Calculated properties

compound & symmetry & case & method & result \\
\hline
L12 Mn3Pt & Pm-3m & +1.2% uniaxial strain along [110] & PBEsol+DMFT & largest long-lived d-shell local moment in the paramagnetic state 3.776 μ_B; max. d-shell μ_inst 3.893 μ_B \\
cubic Hf₂RhZn & Fm-3m, #225 & - & PBEsol+DMFT & largest long-lived d-shell local moment in the paramagnetic state 0.091 μ_B; max. d-shell μ_inst 1.247 μ_B; mass enhancement m*/m 1.037 \\
BaTiAs2 & P63/mmc & on the lattice of BaHfAs2 & PBEsol+DMFT & largest long-lived d-shell local moment in the paramagnetic state 0.081 μ_B; max. d-shell μ_inst 1.483 μ_B; mass enhancement m*/m 1.103 \\
monoclinic Zr₂WTiSi₄ & Pm, #6 & - & PBEsol+DMFT & largest long-lived d-shell local moment in the paramagnetic state 0.104 μ_B; max. d-shell μ_inst 1.631 μ_B; mass enhancement m*/m 1.046 \\